Simulation summary

tetragonal BeHg₄S₅ (space group I4̄) was studied in r2SCAN meta-GGA, where its formation energy equals -0.39 eV/atom.

Within r2SCAN meta-GGA, tetragonal Au₄Cu₂Ca (space group I4/mmm) is found to have a formation energy of -0.35 eV/atom.

In the lab, GaPO4 (trigonal, P3121) shows a formation enthalpy of -1413 kJ/mol. GaPO4 (space group F-43m) was studied in DFT (PBEsol), where its formation energy equals -2.10 eV/atom.

monoclinic BiTlP₂Se₆ (space group P2₁/c) was studied in r2SCAN+rVV10, where its formation energy equals -0.31 eV/atom.